DFT results

PBE0 gives Al1 Ga1 Sb2 in P3m1 (remark: doubtful: it includes the strain energy of another functional's geometry) an energy of mixing from AlSb and GaSb in the P63mc structure of 2.100 meV/atom. PBE gives a N dopant on an O site (next to 3 Ca and 3 Sr) in Ca1 O3 Sr2 in P-3m1 (in-plane biaxial strain of -2.4%, (0001) orientation (pseudocubic {111}), 1-in-12 substitution) (remark: doubtful) a net spin moment of the cell of 0.999 μB and a largest spin moment on one atom of 0.514 μB. r2SCAN+SOC predicts that Te substituting for Se (next to 4 Mg and 2 Zn) in MgZnSe2 in P4/mmm (1 in 16) has a density of states within about 0.4 eV of the Fermi level of 0.082 states/eV per atom. LDA predicts that Y2Sc3N5 in Immm has a calculated gap between filled and empty levels of 0.000 eV. LDA predicts that a 2D sheet of Bi4 Se3 Te3 in P2/m (layer count 2) has a cleavage energy of 0.3 J/m². rev-vdW-DF2 gives a Br dopant on a S site in Mo1 S1 Te3 W1 in P3m1 (biaxially strained by +2.4% in the ordered crystal's own (0001) plane, 1 out of 4) (remark: doubtful) a net spin moment of the cell of 0.246 μB and a largest spin moment on one atom of 0.084 μB. PET-OMat-S (machine-learned potential) gives a Cu dopant on a Zn site in Hg1 S2 Zn1 in R3m (site fraction 1/7) a substitution energy of 1.4 eV. PBEsol predicts that the (110) surface of HfZrO4 in I41/a (3.6 Å film) has a surface energy of 1.0 J/m². PBE+D3(BJ) gives a Br dopant on a S site (site 2 of 2) in Al1 P1 S4 in P222 (site fraction 1/16) a net spin moment of the cell of 1 μB and a largest spin moment on one atom of 0.230 μB. MACE-MPA-0 (machine-learned potential) predicts that Au1 Cu2 In2 Ni1 in P3m1 has an energy of formation of 0.0 eV per atom. PBEsol+D3 gives the (110) surface of Al1 Sb1 (8.7 Å thick layer) an ionization potential of 4.9 eV. Measurements on it find an ionisation energy of 5.22 eV (single crystal, (110) face, 2e+17 carriers per cm³, 300 K, p-type, photoemission threshold). MACE-MPA-0 (machine-learned potential) predicts that B4 Nb2 Sc1 V1 in Amm2 has a volume of 11 Å³ per atom. PBE gives a neutral N-on-As antisite (site 2 of 2) in As2 In3 N1 in P3m1 (24-site supercell) a density of states within about 0.4 eV of the Fermi level of 0.141 states/eV per atom. PW91 predicts that Bi2 Mn1 Se2 Te2 in R-3m has a hole mass (harmonic mean over directions) of 0.283 m_e and a largest spin moment on one atom of 4.459 μB. r²SCAN predicts that a (111)-cut slab of In (~9 Å thick) has a work function of 4.1 eV. PBEsol predicts that the (100) surface of La2 Sb1 in I4/mmm (9.3 Å thick layer) has a density of states within about 0.2 eV of the Fermi level of 1.324 states/eV per atom. HSE06 predicts that a (100)-cut slab of O2 Sn1 (roughly 12 Å in thickness, outermost O sites occupied by S) has a calculated band gap of 0.7 eV. TPSS predicts that N1 V1 in P63/mmc has a density of states within about 0.4 eV of the Fermi level of 0.347 states/eV per atom. PBEsol predicts that Ac4 Br1 Cl3 O4 in I4mm has a bulk modulus of 70 GPa. PBEsol predicts that Pt3 W1 in I4/mmm (remark: doubtful: it includes the strain energy of another functional's geometry) has an energy of formation of -0.3 eV per atom. PBEsol predicts that Co2 Ni1 Pd1 in Pmmm (remark: without LO-TO splitting) has a top optical phonon of 261 cm⁻¹. rev-vdW-DF2 gives a neutral H vacancy in a sheet of GeH (36-atom cell) a calculated widest gap near the Fermi level of 1.157 eV and a calculated gap between filled and empty levels of 0.000 eV. r²SCAN predicts that the (100) surface of Sc3GaN4 in I4/mmm (4.5 Å film) has an electron affinity of 2.2 eV. r²SCAN gives the (010) surface of Ni1 Pd1 Si2 in P21/m (3.4 Å thick layer) (remark: doubtful: it includes the strain energy of another functional's geometry) a surface energy of 1.5 J/m².